Simulation summary

When an O atom (bonded to 2 Ga and 1 Zn at 1.81 to 2.00 Å) in In-Ga-Zn oxide (amorphous, 1:2:1 metal atomic ratio) (defect-free, quenched sample 1) is calculated with HSE06 on r2SCAN geometries (remark: such values missed their lab check; a learned potential made the glass), the C_Q (e²qQ/h) of ¹⁷O is 6.23 MHz. We ran r2SCAN+rVV10 on rev-vdW-DF2 geometries on an ordered monolayer of the silanetriol C8H20O3Si (O-H* + R-Si(OH)3 → O-Si(OH)2R* + H2O, R = octyl) on hydroxylated α-Al2O3(0001), with 15.3 bridging OH per nm² (remark: this kind of calculation missed its lab check; the silanes aren't cross-linked) and found that its preferred areal density based on per-molecule energy (3.41 versus 5.11) is 3.41 molecules/nm².